DFT results

4-atom Pt cluster on TiN(111) capped by 1 ML NH occupying the N sites of the following layer, lowest in energy among the flat-lying isomers / r²SCAN+rVV10 (remark: an idealized termination) / shortest Pt-Pt distance within the cluster: 2.39 Å / shortest distance to a surface H atom: 1.89 Å / net Bader charge on the cluster: -0.76 e / net Hirshfeld spin moment on the cluster: 0.1 μB / adhesion energy against the free cluster frozen in this shape (positive if bound): 3.10 eV